DFT results

low-density amorphous InGaZnO4 (4.75 g/cm³), 11 O atoms (those within 4 Å of the defect) at an O vacancy (charge 0; the missing O was bonded to 2 In and 1 Ga; nearest metals In at 1.5 Å, Ga at 1.9 Å, Zn at 3.0 Å, In at 3.1 Å and Ga at 3.4 Å); DFT (r2SCAN) (remark: not checked against measurements; a learned potential made the glass; includes a lasting rearrangement of the glass); mean initial-state chemical shift in O 1s binding energy with respect to the same sites in the defect-free host: -0.30 eV